Calculated properties

| formula | symmetry | system | functional | remark | result |
|---|---|---|---|---|---|
| (111) surface of cubic bixbyite In<sub>2</sub>O<sub>3</sub>, initially clean, following adsorption of 3.4 HCl nm⁻² | - | reaction HCl(g) → HCl(surface, split or whole), surface area of 1.78 nm² per cell | rev-vdW-DF2//r2SCAN+rVV10 | not checked against measurements | avg. reaction energy, zero to current coverage -1.78 eV; average reaction energy from 1.7 per nm² to this coverage -1.26 eV |
| baddeleyite-type HfO<sub>2</sub> | - | V<sub>O</sub>–Sn<sub>Hf</sub> center, charge -1, spin 1/2, on the O site with 3 Hf at a mean 2.08 Å, about C1 symmetry, nucleus: O with 3 Hf at 2.07 to 2.15 Å, 2.89 Å from the atom with the most spin | DFT-HSE06 | - | spin-up minus spin-down p occupation in the atom's PAW sphere 0.011 electrons |
| GaN(0001) surface with spectator H adatoms away from the reaction site | - | reaction H2(g) + C2H5* → H* + C2H6(g) (exchange with a surface group; the molecule's H atom bonds to the surface group's C atom, and the rest of the molecule stays on the surface) at a surface Ga atom, H adatoms at 0.75 per surface atom, one of them on an adjacent Ga, 1.05 nm² cell | HSE06-D3(BJ)//r2SCAN+rVV10 | not checked against measurements | energy of adsorption before reaction, with negative values for bound states -0.25 eV; ΔE<sub>rxn</sub> from the separated reactants to the separated products -0.05 eV; ΔE<sub>rxn</sub> from the separated reactants to the adsorbed products, prior to desorption -0.55 eV; energy required to desorb the gaseous product 0.50 eV |
| bare Si(100), with buckled dimers (p(2×2)) | - | surface Si atom (bonded to 3 Si, and to Si of the adsorbate; 0.3 Å below the adsorbate-free surface's top heavy atom) beside reacted SiF4 (split into F3Si (on Si) and F (on Si)), coverage 0.85 per nm² | r2SCAN on r2SCAN+rVV10 geometries | other products may be lower | ground-state QTAIM charge of Si 0.34 e; q<sub>Bader</sub>(Si) with the core hole (hole charge included) -1.51 e |
| Cl-covered Pt(111) at a coverage of 3.7 Cl atoms/nm², starting from the clean surface | - | surface area of 0.80 nm² per cell | r2SCAN+rVV10 | r2SCAN+rVV10's magnetism here may be an artefact | avg. Bader partial charge, added Cl on 2 Pt -0.32 e; ⟨d(Cl–Pt)⟩ for added Cl bonded to 2 Pt 2.401 Å |
| free pair of neutral hydrogen and iodine atoms | - | most stable electronic state found, E = 0 for the dissociated atoms | scalar-relativistic Hartree-Fock | not checked against measurements | interatomic potential at 0.05 Å 9858.9 eV; interatomic potential at 0.07 Å 6151.4 eV; interatomic potential at 0.1 Å 3568.6 eV; interatomic potential at 0.125 Å 2469.8 eV; interatomic potential at 0.15 Å 1806.1 eV; interatomic potential at 0.2 Å 1081.2 eV |
| splitting of chemisorbed SiI<sub>3</sub>OH into adsorbed SiI<sub>2</sub>OH and an iodine adatom on Si-terminated WSi<sub>2</sub>(112) with the tetragonal structure | - | - | harmonic transition-state theory on optB88-vdW//rev-vdW-DF2 | the same calculation in rev-vdW-DF2 missed its lab check on barriers | log10 k<sub>f</sub>(200 °C) in s⁻¹ 11.1; log10 k<sub>f</sub>(300 °C) in s⁻¹ 11.4; log10 k<sub>f</sub>(400 °C) in s⁻¹ 11.7; log10 of the reverse rate coefficient in s⁻¹ per surface site at 300 °C, for unit coverages of the reacting species -2.5; common logarithm of the reaction probability per molecule striking the surface from the gas at 300 °C -0.1 |
| clean W(110) | - | reaction Hf(MeCp)2Me(OMe) → C14H19HfO* + H* (by C-H scission; Hf(MeCp)2Me(OMe) = methoxo(methyl)bis(methylcyclopentadienyl)hafnium) at a full inhibitor layer of butanal (bound by butanal → C4H7O* + ½ H2; 4.0 per nm²), less one molecule per cell,, A = 1.48 nm² per cell | r2SCAN+rVV10 | - | Bader charge on the reacting W atom in the transition state 0.32 e; Bader charge on the reacting C atom in the transition state -0.34 e; Bader charge on the reacting H atom in the transition state -0.12 e |
| ZrHfO<sub>4</sub> | Pc | V<sub>O</sub> defect, O position, neighbour shell 2 Hf + 1 Zr averaging 2.11 Å, spin moment 0 μB at q = +2, 1 μB at q = +1 | DFT-HSE06 | from an extrapolated curve; such barriers missed their lab check, and real ones can be far lower | classical e⁻ capture barrier (CCD curve crossing, q<sub>initial</sub> = +2) 0.12 eV |
| the MnP-type NiSi(010) / 7 B atoms per nm² / MnP-type NiSi(010) junction | - | listed from the bottom up, close-packed rows parallel | PBEsol + Landauer transport | the same calculation in r2SCAN missed its lab check on sharp joins of pure metals; an idealized interface | area-normalized resistance 1.59 fΩ m²; R̄ 47.5 %; area-normalised Landauer conductance, G/A 0.2992 ×10¹⁵ S/m² |
| amorphous 4:2:3 indium-gallium-zinc oxide | - | O atom (bonded to 2 In and 2 Zn; 3.52 Å from the defect) at an O vacancy (charge 0; the missing O was bonded to 3 In and 1 Zn; nearest metals In at 1.8 Å, Zn at 1.8 Å, In at 2.5 Å, In at 3.1 Å and Zn at 3.6 Å) | DFT-r2SCAN | such values missed their lab check; a learned potential made the glass | C_Q (e²qQ/h) of ¹⁷O 3.12 MHz; electric field gradient asymmetry parameter 0.34 |
| amorphous Al<sub>2</sub>O<sub>3</sub> with 7.2 OH per 100 Å² of surface | - | reaction O-H* + Mo(NMe2)4 → O-Mo(NMe2)3* + HNMe2 (Mo(NMe2)4 = tetrakis(dimethylamido)molybdenum) at a full inhibitor layer of aniline (bound by aniline + OH* → C6H6N* + H2O; 4.5 per nm²), less one molecule per cell,, A = 1.11 nm² per cell | r2SCAN+rVV10 | not checked against measurements; from a constrained structure, not a true saddle; one patch of a glass that a learned potential made; the slab has a lower form | transition-state energy relative to the separated reactants 4.21 eV; transition-state energy relative to the adsorbed state 4.90 eV; E<sub>TS</sub>(inhibited) − E<sub>TS</sub>(uninhibited), each at its best site 5.35 eV |
| adsorbed H<sub>2</sub>O + adsorbed Br → adsorbed HBr + adsorbed OH on Si-terminated Mo<sub>3</sub>Si(110) | - | - | optB88-vdW//rev-vdW-DF2 | the same calculation in rev-vdW-DF2 missed its lab check | activation barrier with respect to the separately adsorbed reactants 0.72 eV |
| dissociation of adsorbed PH into adsorbed H and P on Al/Ni-terminated NiAl(110) | - | - | harmonic transition-state theory on RPBE//rev-vdW-DF2 | - | log10 k<sub>f</sub>(200 °C) in s⁻¹ 10.8; log10 k<sub>f</sub>(300 °C) in s⁻¹ 11.3; log10 k<sub>f</sub>(400 °C) in s⁻¹ 11.7; log10 of the reverse rate coefficient in s⁻¹ per surface site at 300 °C, for unit coverages of the reacting species 9.6 |
| reaction Ti(CH3)2Cp2* → Ti(cyclo[CCHCHCHCH])(CH3)2(Cp)* + H* on Si-terminated TiSi(210) (axes b < c < a) | - | - | optB88-vdW//rev-vdW-DF2 | this method puts whole depositions too far uphill | reaction energy with each species adsorbed separately -0.36 eV |
| gas-phase ion-pair formation e⁻ + TeCl(NMe2) → Te(NMe2)⁺ + Cl⁻ + e⁻ | - | - | ωB97M-V//ωB97X-D3(BJ) | not checked against measurements; spin-contaminated | thermochemical threshold at 0 K 6.68 eV |
| CH<sub>3</sub>CH(CH)NC(CH<sub>3</sub>)O* → CH<sub>3</sub>CH(C)NC(CH<sub>3</sub>)O* + H* on Co(0001) | - | - | r2SCAN+rVV10//rev-vdW-DF2 | the same calculation in rev-vdW-DF2 missed its lab check | activation energy (E<sub>a</sub>) relative to the adsorbed reactant state 0.64 eV |
| low-density a-InGaZnO<sub>4</sub> model with ρ = 4.75 g·cm⁻³ | - | O atom (bonded to 2 In and 2 Zn; 3.56 Å from the defect) at interstitial H (charge -1; as a hydroxyl; nearest metals In at 2.7 Å, In at 2.8 Å, In at 2.8 Å, Ga at 2.8 Å and Ga at 2.9 Å) | DFT-r2SCAN | not checked against measurements; a learned potential made the glass; it may ionize in a larger cell; metals trap two of the electrons, and in HSE06 such forms are almost never as stable as charge +1; includes a lasting rearrangement of the glass; without the cell's charged background, about 0.2 eV higher per unit of positive charge; with the core hole its sign may differ | initial-state O 1s core-level binding energy shift relative to the O average in the defect-free film -0.08 eV; defect-induced initial-state shift in the O 1s binding energy of the same atom 0.04 eV |
| TiF<sub>2</sub> | Fm-3m | - | optB88-vdW//rev-vdW-DF2 | not checked against measurements; open d shells are described poorly without a U | Δ<sub>f</sub>H at T = 298 K, harmonic, referenced to Ti(s) + F<sub>2</sub>(g) at p(F<sub>2</sub>) = 1 bar -2.970 eV atom⁻¹ |
| an O vacancy in a stack of amorphous ZrO2 between Pt(111) electrodes | - | 2.1 Å from the electrode's outer plane at interface 1, at a site bonded to 1 Pt + 3 Zr, 9.9×10¹³ per cm² | LAK | one site in one model; includes a wider rearrangement of the stack; run without spin; not checked against measurements | ΔE<sub>f</sub> at the gate-electrode Fermi level, O<sub>2</sub> molecules as reference 1.92 eV; energy change on transferring O from this site to an interstitial site within the gate metal (negative if favorable) 2.82 eV; energy to move O from this site to the nearer interface (negative if favorable) 0.59 eV |
| H-doped (20-21)[1-210] symmetric tilt grain boundary in hcp Ru | - | interstitial impurity, 1.39 impurity atoms per nm² | r2SCAN + Landauer transport | this method missed its lab check on pure metals' clean boundaries; may not be converged | increase in resistance-area product over the clean boundary 0.008 fΩ m²; area-normalized resistance 0.475 fΩ m²; R̄ 41.6 %; area-normalised Landauer conductance, G/A 0.8767 ×10¹⁵ S/m² |
| Mo | Im-3m | under uniaxial tension along [210], all other stress components relaxed | DFT-PBEsol | not checked against measurements | engineering strain at the peak of the tensile stress–strain curve 12.5 % |
| 4H-SiC | P63mc | N on C's site next to O on C's site, 4H polytype, charge 0, spin 1/2, on the hexagonal site of C and the quasi-cubic site of C, about Cs symmetry, nucleus: Si with 2 C at 1.87 Å and 1 Si at 2.47 Å, with the most spin | PBEsol on HSE06 geometries | this charge is never the stable one; the isotropic part lacks core polarization | isotropic hyperfine constant a(²⁹Si) -552 MHz; anisotropic part b of the silicon-29 hyperfine interaction (where A∥ = a + 2b) -49.3 MHz |
| gaseous C2H5 | - | name: ethyl radical | binary-encounter-Bethe (BEB) theory on Hartree-Fock orbitals with an ωB97M-V threshold | not checked against measurements | electron energy at the ionization cross section maximum 74 eV |